When Al<sub>2</sub>B<sub>6</sub>P<sub>2</sub>Sb<sub>5</sub>As [Cm, monoclinic] is calculated with optPBE-vdW (remark: doubtful: it includes the strain energy of another functional's geometry), the energy of formation is 0.30 eV per atom.

We ran r2SCAN on Zr<sub>3</sub>Pt<sub>5</sub> [P4/mmm, tetragonal] and found that its density of states within about 0.4 eV of the Fermi level is 0.428 states/eV per atom.

When Fe on the In site (Fe<sub>In</sub>) in In<sub>2</sub>BP<sub>3</sub> [I-4m2, tetragonal] (1 out of 10) is calculated with r2SCAN (remark: doubtful), the substitution energy is 0.32 eV.

We ran r²SCAN+D3(BJ)-ATM on Mo on the Ta site (Mo<sub>Ta</sub>) (site 2 of 2) in SrTa<sub>4</sub>O<sub>11</sub> [P6<sub>3</sub>22, hexagonal] (1 out of 8) and found that its net spin moment of the cell is 1 μB and its largest spin moment on one atom is 0.594 μB.

When GaBNP (11-20) [P3m1, trigonal] (film thickness 4.8 Å) is calculated with PBEsol, the calculated band gap is 1.19 eV.

When InGa<sub>5</sub>TeS<sub>5</sub> [Cm, monoclinic] is calculated with r²SCAN+D3(BJ) (remark: doubtful), the mean electron mass is 0.42 electron masses.

We ran PBEsol on As on the O site (As<sub>O</sub>) in yttrium orthovanadate [I4<sub>1</sub>/amd, tetragonal] (1 out of 24) and found that its substitution energy is 7.26 eV.

When the (11-20) surface of Ga3AlP3Sb [R3m] (7.9 Å film) is calculated with sX-LDA, the calculated smallest direct gap is 1.609 eV.

When a neutral O vacancy (V<sub>O</sub>) in silver nitrate [R-3c, rhombohedral] (30-atom cell, μ<sub>i</sub> = μ<sub>i</sub>(pure element)) is calculated with LDA (remark: doubtful: it includes the strain energy of another functional's geometry), the defect formation energy is 1.64 eV.

When full-Heusler TiNi<sub>2</sub>Sn (110) (film thickness 8.5 Å) is calculated with WC (remark: doubtful), the density of states within about 0.2 eV of the Fermi level is 0.871 states/eV per atom.

When the (110) surface of TaNb4Mo5 [P4/mmm] (9.0 Å film) is calculated with SevenNet-l3i5 (machine-learned potential), the surface energy is 2.26 J/m².

When Ir<sub>8</sub>Rh (100) [I4/mmm, tetragonal] (film thickness 16.2 Å) is calculated with HISS (remark: doubtful: it includes the strain energy of another functional's geometry), the surface energy is 3.62 J/m².

We ran PBEsol on Ta<sub>2</sub>RuRhCo<sub>2</sub>Al<sub>2</sub> [P-4m2, tetragonal] and found that its volume is 13.7 Å³ per atom.

When Zr on the Ti site (Zr<sub>Ti</sub>) in TiAuAl<sub>2</sub> [P4/mmm, tetragonal] (12.5% Zr substitution) is calculated with PBEsol, the density of states within about 0.4 eV of the Fermi level is 0.467 states/eV per atom.

We ran BEEF-vdW on Sc on the Cu site (Sc<sub>Cu</sub>) in chalcopyrite copper aluminum diselenide (1 out of 8) (remark: doubtful: it includes the strain energy of another functional's geometry) and found that its substitution energy is 0.43 eV.

We ran PBEsol on a neutral Mo vacancy (V<sub>Mo</sub>) (next to 12 Fe, 3 Mo and 1 W) in WMo<sub>3</sub>Fe<sub>8</sub> [P3m1, trigonal] (supercell of 36 atoms) (remark: doubtful) and found that its density of states within about 0.4 eV of the Fermi level is 1.232 states/eV per atom, its spin polarisation near the Fermi level is 6.18 % and its largest spin moment on one atom is 1.114 μB.

When Ca<sub>2</sub>Ge<sub>3</sub>O<sub>8</sub> (110) [C2/m, monoclinic] (film thickness 15.4 Å) is calculated with HSE06, the ionization potential is 7.87 eV.

We ran PBEsol on Zr2Ag3 [P4/nmm] and found that its bulk modulus is 127 GPa.

When Pt on the Au site (Pt<sub>Au</sub>) (14-fold site) in BaAu<sub>8</sub>Zn<sub>4</sub> [C2/m, monoclinic] (1 out of 16) is calculated with PBEsol, the density of states within about 0.4 eV of the Fermi level is 0.292 states/eV per atom.

We ran LDA on the (10-11) surface of RaCa2As2 [P-3m1] (11.2 Å film) (remark: doubtful: it includes the strain energy of another functional's geometry) and found that its surface energy is 0.51 J/m².

When Mn on the Nb site (Mn<sub>Nb</sub>) in NbAu<sub>2</sub> [P6/mmm, hexagonal] (1 out of 9) is calculated with r²SCAN+rVV10 (remark: doubtful), the substitution energy is 0.40 eV.

We ran HSE06 on a neutral Al vacancy (V<sub>Al</sub>) (site 2 of 2) in Ba<sub>2</sub>RuAlO<sub>6</sub> [R-3m, rhombohedral] (supercell of 40 atoms) (remark: not the ground state) and found that its calculated widest gap near the Fermi level is 0.840 eV, its calculated gap between filled and empty levels is 0.000 eV, its net spin moment of the cell is 9 μB and its largest spin moment on one atom is 2.042 μB.

We ran HSE06 on IrCo<sub>2</sub>NiGa<sub>4</sub> (11-20) [R-3m, rhombohedral] (film thickness 8.2 Å) (remark: doubtful: the cells may be in different spin or electronic states, so their differences needn't come from the stated change) and found that its density of states within about 0.2 eV of the Fermi level is 0.235 states/eV per atom and its spin polarisation near the Fermi level is -14.61 %.

When cubic vanadium nitride is calculated with r2SCAN, the lattice constant a is 4.100 Å, the density is 6.260 g/cm³, the mean distance to the nearest neighbour is 2.050 Å and the mean distance from V to its 6 nearest neighbours is 2.050 Å. In the lab, it shows a = 4.17 Å (NaCl type) and a density of 6.04 g/cm³ (B1 rock-salt, directly measured, not X-ray).